* TaTi₅Fe₂ (P-4m2, tetragonal): r²SCAN-L near-Fermi-level density of states (DOS, window half-width ≈ 0.4 eV) 1.434 states/eV per atom
* Fe9Co2Pt (P4/mmm), Mn substituting for Co, 1 in 4: HSE06 hybrid DFT near-Fermi-level density of states (DOS, window half-width ≈ 0.4 eV) 0.328 states/eV per atom, spin polarization around the Fermi energy -40.17 %, cell spin magnetic moment 62.66 μ_B, highest spin magnetic moment among all atomic sites 3.600 μ_B
* La₈P₄S₃ (C2/m, monoclinic), neutral missing S atom (site 1 of 2), simulation box of 30 atoms: DFT-LDA near-Fermi-level density of states (DOS, window half-width ≈ 0.4 eV) 0.704 states/eV per atom
* Zr10Ga6C (P-31m), neutral B interstitial, 34-atom cell: HSE06 hybrid DFT near-Fermi-level density of states (DOS, window half-width ≈ 0.4 eV) 0.556 states/eV per atom
* fluorite-type platinum dialuminide, Bi incorporated on the Al sublattice, 1 out of 16: vdW-DF3-opt2 near-Fermi-level density of states (DOS, window half-width ≈ 0.4 eV) 0.388 states/eV per atom
* Mg₇Al (I4/mmm, tetragonal), neutral missing Mg atom (next to 12 Mg), simulation box of 40 atoms: HSE06 hybrid DFT near-Fermi-level density of states (DOS, window half-width ≈ 0.4 eV) 0.395 states/eV per atom
* ZrNb₃Ti₂Ge₄ (Amm2, orthorhombic): r2SCAN meta-GGA near-Fermi-level density of states (DOS, window half-width ≈ 0.4 eV) 0.401 states/eV per atom, mixing enthalpy with respect to P4/mbm Zr₂TiGe₂ and P4/mbm Nb₂TiGe₂ -0.086 meV/atom
* Sr₅Ga₅Bi (P-6m2, hexagonal), neutral antisite Bi on the Ga sublattice (12-fold site), simulation box of 33 atoms: SG4 near-Fermi-level density of states (DOS, window half-width ≈ 0.4 eV) 0.407 states/eV per atom
* SrPt3Si2 (P6/mmm), In substituting for Si, 1 in 12: HSE12 near-Fermi-level density of states (DOS, window half-width ≈ 0.4 eV) 0.362 states/eV per atom
* Ca₂Ni₃GaGe₄ (P-4m2, tetragonal), neutral missing Ni atom (4-fold site), simulation box of 30 atoms: DFT (PBEsol) near-Fermi-level density of states (DOS, window half-width ≈ 0.4 eV) 0.431 states/eV per atom
* Ba₄Mg₃Ag (P4/mmm, tetragonal): HSE06 hybrid DFT near-Fermi-level density of states (DOS, window half-width ≈ 0.4 eV) 0.825 states/eV per atom
* Ca₂PtPdSn₄ (Amm2, orthorhombic): revTPSS near-Fermi-level density of states (DOS, window half-width ≈ 0.4 eV) 0.347 states/eV per atom
* Nb₃W₂Mo₄ (P-3m1, trigonal), Ag incorporated on the Mo sublattice (next to 4 Nb and 4 W), 1 out of 16: HSEsol near-Fermi-level density of states (DOS, window half-width ≈ 0.4 eV) 0.443 states/eV per atom
* platinum ditelluride (PtTe₂) (P-3m1, trigonal), Ti incorporated on the Pt sublattice, 16.7% Ti doping: r²SCAN+rVV10 near-Fermi-level density of states (DOS, window half-width ≈ 0.4 eV) 0.364 states/eV per atom, spin polarization around the Fermi energy 23.73 %, cell spin magnetic moment 0.600 μ_B, highest spin magnetic moment among all atomic sites 0.570 μ_B
* Hf5Si3 (P-31m), Pd substituting for Hf (15-fold site), 1 in 30: HSE06 hybrid DFT near-Fermi-level density of states (DOS, window half-width ≈ 0.4 eV) 0.365 states/eV per atom
* NbIr3 (P63/mmc): DFT-LDA near-Fermi-level density of states (DOS, window half-width ≈ 0.4 eV) 0.429 states/eV per atom
* Hg₄Sn₂SiGeAs₈ (Amm2, orthorhombic): DFT (PBEsol) near-Fermi-level density of states (DOS, window half-width ≈ 0.4 eV) 0.202 states/eV per atom, mixing enthalpy with respect to I-42m Hg₂SnSiAs₄ and I-42m Hg₂SnGeAs₄ 0.876 meV/atom
* YRhAu₂ (I4/mmm, tetragonal): N12 near-Fermi-level density of states (DOS, window half-width ≈ 0.4 eV) 0.434 states/eV per atom
* V₄AuC₂S (P-6m2, hexagonal), neutral antisite S on the Au sublattice, simulation box of 32 atoms: LAK near-Fermi-level density of states (DOS, window half-width ≈ 0.4 eV) 0.603 states/eV per atom
* Pt3Ag (I4/mmm), Pb substituting for Ag, 20% Pb: r2SCAN meta-GGA near-Fermi-level density of states (DOS, window half-width ≈ 0.4 eV) 1.024 states/eV per atom
* CoPd₃ (I4/mmm, tetragonal), Li incorporated on the Pd sublattice (site 2 of 2), 1 out of 24: r2SCAN meta-GGA near-Fermi-level density of states (DOS, window half-width ≈ 0.4 eV) 0.875 states/eV per atom, spin polarization around the Fermi energy -48.29 %, cell spin magnetic moment 23.19 μ_B, highest spin magnetic moment among all atomic sites 2.353 μ_B
* Zr₂CuP (Amm2, orthorhombic), Pd incorporated on the Cu sublattice, 1 out of 7: r2SCAN meta-GGA near-Fermi-level density of states (DOS, window half-width ≈ 0.4 eV) 0.592 states/eV per atom
* La₃Au₈Al₃ (P-1, triclinic): HSE06 hybrid DFT near-Fermi-level density of states (DOS, window half-width ≈ 0.4 eV) 0.420 states/eV per atom
* ScFe₄Si₂ (P4₂/mnm, tetragonal), neutral missing Sc atom, simulation box of 28 atoms: DFT (PBEsol) near-Fermi-level density of states (DOS, window half-width ≈ 0.4 eV) 0.874 states/eV per atom, spin polarization around the Fermi energy -4.85 %, cell spin magnetic moment 15.38 μ_B, highest spin magnetic moment among all atomic sites 1.091 μ_B
* scandium monotelluride (ScTe) (P6₃/mmc, hexagonal), (11-20) facet, film thickness 6.1 Å: HSE06 hybrid DFT near-Fermi-level density of states (DOS, window half-width ≈ 0.4 eV) 0.509 states/eV per atom
* V₂CoNi₂Si₄ (P3m1, trigonal), Au incorporated on the Ni sublattice (next to 2 Si and 6 V), 1 out of 8: AM05 near-Fermi-level density of states (DOS, window half-width ≈ 0.4 eV) 0.649 states/eV per atom, cell spin magnetic moment 0.002 μ_B, highest spin magnetic moment among all atomic sites 0.001 μ_B
* TaRu₃Si₂ (P4/mmm, tetragonal), neutral interstitial C, simulation box of 24 atoms: r2SCAN meta-GGA near-Fermi-level density of states (DOS, window half-width ≈ 0.4 eV) 0.330 states/eV per atom
* ScPd₅Si (P4/mmm, tetragonal): HSE06 hybrid DFT near-Fermi-level density of states (DOS, window half-width ≈ 0.4 eV) 0.151 states/eV per atom
* Ge₂Si₇C (Cm, monoclinic): GFN1-xTB (tight binding) near-Fermi-level density of states (DOS, window half-width ≈ 0.4 eV) 0.122 states/eV per atom
* TaNbW₂S₈ (P3m1, trigonal), neutral missing W atom (site 1 of 2), simulation box of 36 atoms: HISS near-Fermi-level density of states (DOS, window half-width ≈ 0.4 eV) 0.299 states/eV per atom
* MnIr₂Co (P4/mmm, tetragonal), neutral missing Co atom, simulation box of 32 atoms: r2SCAN meta-GGA near-Fermi-level density of states (DOS, window half-width ≈ 0.4 eV) 0.985 states/eV per atom, spin polarization around the Fermi energy 8.85 %, cell spin magnetic moment 42.34 μ_B, highest spin magnetic moment among all atomic sites 3.475 μ_B
* Cs4O5At (I4), N substituting for O (site 2 of 2), 1 in 15: DFT (PBEsol) near-Fermi-level density of states (DOS, window half-width ≈ 0.4 eV) 0.267 states/eV per atom